DFT results

gaseous CHCl2I⁺, doublet, cation of: dichloroiodomethane / ωB97X-D3(BJ) / largest Cl-C-H angle 113 degrees / smallest Cl-C-I angle 92 degrees / largest Cl-C-I angle 115 degrees / H-C-I angle 108 degrees